Simulation summary

[HSE06 on r2SCAN+rVV10 geometries] Sn-doped rocksalt Zn₀.₆₇Mg₀.₃₃O with Sn on 4.17% of cation sites and charge-compensating cation vacancies on 4.17%, stress-free, one quasi-random Zn28Mg16Sn2O48 cell (remark: this method missed its lab check): calculated band gap (counting any defect levels) = 3.50 eV
[HSE] O vacancy near the interface of SiO₂ on the ±c polar faces of 4H-SiC, 5.2 Å into the amorphous SiO2 from interface 1, the Si face, (0001), of 4H-SiC against SiO2, total charge 0, reaction: Si-Si + NH3 → Si-NH2 + H-Si (remark: one path at one site in one model; an end point may not be fully relaxed; the path dips below its start; the reactants have a lower arrangement; not checked against measurements): energy of the initial state relative to the neutral site alone and NH3 in the gas = 0.31 eV
[HSE06 ΔSCF on r2SCAN geometries] cubic yttrium sesquioxide, vacancy–silicon complex (V_{O}–Si_{Y}), charge -3, on the Y site with 6 O at 2.25 to 2.33 Å, atom: Y with 5 O at 2.28 to 2.34 Å and 1 Si at 2.82 Å, 2.4 Å from the defect (remark: such values missed their lab check, which had only other elements): core-level Y 3d binding-energy shift (relative to the same site in the perfect crystal) = -1.53 eV, core-level Y 3d binding-energy shift (relative to the mean over Y's sites in the perfect crystal) = -1.45 eV
[HISS] near-interfacial V_O defect with one S atom added, a-HfO₂ on a-SiO₂, 0.3 Å into the amorphous HfO2 from interface 1 (remark: one site in one model; a metastable level in HSE06; includes a wider rearrangement of the stack; an unsure charge correction; the same calculation in HSE06 missed its lab check): transition level above valence band of amorphous HfO2 (+3/+2) = 1.54 eV
[r2SCAN+rVV10//rev-vdW-DF2] reaction Mo(CH2CHCH2)Cp(CO)2* + O* → Mo(CH2CCH2)Cp(CO)2* + OH* on Mo(321) precovered with 10.8 O per nm², 1.67 nm² cell (remark: the same calculation in rev-vdW-DF2 missed its lab check on clean surfaces' barriers; an adsorbed state may be short-lived; it may split as it lands; the barrier may be far too high, as the path may not begin at the reactant's lowest pose): activation barrier from the separately adsorbed reactants = 2.63 eV
[r2SCAN + one-dimensional multiphonon theory with HSE06 coupling] bixbyite diindium trioxide, oxygen–indium divacancy (V_{O}–V_{In}), on the In site with 6 O neighbours at a mean 2.19 Å, net spin 1 μB at charge +2 and 0 μB at charge +1 (remark: one charge is never the lowest (negative U); a lower electronic state was found; the host also self-traps holes; the repulsion is overstated; such values missed their lab check badly, and real capture can be far faster): direct multiphonon capture cross-section at 300 K (hole capture at charge +1) = 4.7e-21 cm²
[DD-PBE0 on HSE06 geometries] wurtzite AlN (space group P63mc), Ga on Al's site next to a vacancy of Al, charge -1, spin 1, about C1 symmetry, nucleus: Al with 4 N at 1.87 to 1.90 Å, 1.87 Å from the atom with the most spin (remark: the isotropic part lacks core polarization): isotropic ²⁷Al hyperfine coupling a = -14.1 MHz, axial ²⁷Al hyperfine coupling b (A∥ = a + 2b) = 0.55 MHz
[r2SCAN+rVV10] polar o-HfO₂ with 12.5% of the cations replaced by Tm and 3.12% of the O sites left vacant as compensation, stress-free, one quasi-random Hf28Tm4O62 cell, uniform polarization reversal with the polar and spacer layers swapping roles (remark: 4f levels left out): volume per cation site (at the transition state) = 33.72 Å³, calculated band gap (at the transition state) = 4.45 eV
[HSE] Si₀.₅Ge₀.₅ biaxially strained to match the underlying Si(001) substrate, Si atom (bonded to 2 Si at 2.33 to 2.36 Å and 2 Ge at 2.39 to 2.43 Å; 3.9 Å from the defect's centre; 4.9 Å into the Si0.5Ge0.5 from the interface) at a Si vacancy (charge -1; spin moment 1 μB; 7.7 Å into the Si0.5Ge0.5 from the interface) in a stack (remark: one small model of the interface): intrinsic-atomic-orbital (IAO) charge of Si (ground state) = 0.01 e
[PBEsol ΔSCF on r2SCAN+rVV10 geometries] Si(100)-(2×1) with one NH₂ and one H coadsorbed on each dimer in a non-alternating arrangement along the row, O atom (bonded to C and Al; accepting an H bond from N) of intact adsorbed AlMe2(OiPr), coverage 0.85 per nm² (remark: its lab check passed, but had no case like this): core-level O 1s binding energy (from the vacuum level of the adsorbate-free surface, calibrated to one measured line) = 534.77 eV
[rev-vdW-DF2] Pt(CO) adsorbed on Si-terminated PtSi(011) (axes b < a < c) precovered with 12.7 Pt per nm², 1.58 nm² cell (remark: the surface itself rearranges; the layer rearranges into a lower form than its reference; the layer is metastable): shortest bond from adsorbate Pt to surface Si = 2.48 Å, shortest bond from adsorbate Pt to surface Pt = 2.64 Å, Pt-C bond length within the adsorbate = 1.86 Å, C-O bond length within the adsorbate = 1.15 Å
[HSE] Ge₄Se₃S (space group P1̄), tellurium replacing sulfur, an ordered alloy: only stable charge = 0.00 e
[PBEsol on HSE06 geometries] zinc-blende GaP (space group F-43m), Cd on Ga's site next to interstitial H, charge -1, spin 1/2, about C3v symmetry, nucleus: Ga with 4 P at 2.35 to 2.37 Å and 1 H at 2.57 Å, 2.57 Å from the atom with the most spin, mean of 3 alike (remark: this charge is never the stable one): net spin on the atom (in its Voronoi cell) = 0.041 electrons
[HSE06 ΔSCF on r2SCAN geometries] amorphous indium gallium oxide with an atomic In:Ga ratio of 1:2, O atom (neighbours Ga at 1.91 Å (which has 4 O), Ga at 1.92 Å (4 O), In at 2.26 Å (5 O); 1.64 Å from the defect) at an O vacancy (charge +2; the missing O was bonded to 3 Ga; nearest metals Ga at 1.9 Å, Ga at 2.1 Å, Ga at 2.4 Å, Ga at 3.1 Å and In at 3.3 Å) (remark: not checked against measurements; a learned potential made the glass; without the cell's charged background, about 0.2 eV higher per unit of positive charge): core-level O 1s binding-energy shift (relative to its element's mean in the defect-free film) = 0.84 eV
[harmonic transition-state theory on rev-vdW-DF2] elementary step SiH₃SiHSiH₃* → SiH₃SiH* + SiH₃* on Ti₅Si₃(0001) with mixed Si/Ti termination (remark: this method missed its lab check on barriers; the program warned about an electronic state; the barrier may be far too high, as the top wasn't joined to the reactant; no saddle, as the path falls straight to the products): log10 of the forward rate constant in s⁻¹ (200 °C) = 9.2, log10 of the forward rate constant in s⁻¹ (300 °C) = 9.8, log10 of the forward rate constant in s⁻¹ (400 °C) = 10.2, log10 of the backward rate constant in s⁻¹ (300 °C, per site at unit coverages) = -0.1
[HSE] interstitial O atom close to the interface between SiO₂ and Si(001) (model no. 2), 5.7 Å into the amorphous SiO2 from interface 2, bonded to 1 O + 1 Si at charge 0, bonded to 2 Si at charge -2 (remark: one site in one model; this method missed its lab check): transition level above valence band of Si (0/-2) = 0.69 eV, transition level below conduction band of Si (0/-2) = 0.44 eV, transition level above valence band of amorphous SiO2 (0/-2) = 4.42 eV, transition level below conduction band of amorphous SiO2 (0/-2) = 3.06 eV
[LDA] anatase TiO₂ co-doped with 1 Er and 1 Ta on Ti sites per 16 formula units, lowest arrangement found, stress-free, space group P1, the ideal anatase cell's axes a ≤ b, single domain at 0 K and fixed strain (remark: the same calculation in r2SCAN+rVV10 missed its lab check; the cell is polar, so this may be a frozen ferroelectric's response): mean static permittivity = 48.2, static permittivity along a = 60.5, static permittivity along b = 57.5, static permittivity along c = 26.6
[binary-encounter-Bethe (BEB) theory on G0W0 levels//ωB97X-D3(BJ)] gaseous CHF2Br, name: bromodifluoromethane (remark: this method missed its lab check): peak total electron-impact ionization cross section = 8.11 Å²
[r²SCAN] interstitial Si near the interface of HfO2/SiO2 on Si(001), 2.5 Å into the amorphous HfO2 from interface 2, the first interface of SiO2 with HfO2, bonded to 1 Hf + 3 O at charge +2, bonded to 1 Hf + 3 O at charge 0 (remark: one site in one model; one charge is only metastable; the glass itself may hold the carrier; includes a wider rearrangement of the stack; not converged with the cell's size; the same calculation in HSE06 missed its lab check): transition level above valence band of Si (+2/+1) = 1.25 eV, transition level above valence band of Si (+2/0) = 1.03 eV
[r²SCAN] hexagonal gallium mononitride, vacancy–magnesium complex (V_{Ga}–Mg_{Ga}), net spin 1 μB at charge +1 and 0 μB at charge 0 (remark: the spin is unsure; such values missed their lab check): relaxation energy (charge +1, from the geometry of charge 0) = 0.38 eV, Huang Rhys factor (charge +1, from the geometry of charge 0) = 9.3, effective phonon energy (charge +1, along the +1/0 configuration coordinate) = 30 meV, relaxation energy (charge 0, from the geometry of charge +1) = 0.50 eV, Huang Rhys factor (charge 0, from the geometry of charge +1) = 12, effective phonon energy (charge 0, along the +1/0 configuration coordinate) = 36 meV
[PBEsol on r2SCAN geometries] BN (space group F-43m), recoiling B atom, bonded to 4 N, 184-atom cell at 0 K, kicked along [0.34 0.92 -1], 49° from pointing at a bonded neighbour, on a line that passes 0.6 Å from the B atom 2.5 Å ahead, one trajectory after a recoil of 74 eV (remark: not checked against measurements): potential energy over the perfect crystal's (at the trajectory's highest frame) = 53.43 eV
[r2SCAN with a full core hole] amorphous 2:1:3 indium-gallium-zinc oxide, O atom (neighbours Ga at 1.92 Å (which has 5 O), Zn at 1.98 Å (5 O), Zn at 1.98 Å (4 O), Ga at 2.14 Å (4 O); 2.7 Å from the defect) at an O vacancy (charge 0; the missing O was bonded to 1 In, 1 Ga and 2 Zn; nearest metals Ga at 1.7 Å, In at 1.9 Å, Zn at 2.0 Å, Zn at 2.6 Å and Ga at 2.8 Å), 1 eV broadening, energy scale calibrated to ZnO's measured peak (remark: such values missed their lab check; a learned potential made the glass; it may ionize in a larger cell): onset of the O K-edge absorption (where the cross-section reaches 0.25 Mb) = 531.93 eV, centroid of the O K-edge absorption (over 528 to 548 eV) = 539.09 eV, peak energy of the O K-edge absorption (1st of 3 peaks) = 533.3 eV, peak energy of the O K-edge absorption (2nd of 3 peaks) = 540.2 eV, peak energy of the O K-edge absorption (3rd of 3 peaks) = 542.5 eV
[r2SCAN+rVV10] diamond(100)(2×1) with each dimer atom capped by one H, etch step (*C)2(*CH)CH + I(g) → (*C)2(*CH)C• + HI(g) (I• taking H), 1.01 nm² cell (remark: not checked against measurements; the gas has taken charge in one state, which semilocal DFT tends to put too low; without the halogen atom's spin-orbit coupling): adsorption energy before reaction (negative if bound) = -0.58 eV
[rev-vdW-DF2//r2SCAN+rVV10] β-Si₃N₄(0001) with 6.0 OH and 6.0 NH per nm², after replacing 2.0 OH per nm² by Br, 1.50 nm² cell (remark: the starting surface has a lower form): shift of the vacuum level from the unmodified surface (against the potential deep in the slab) = -0.14 eV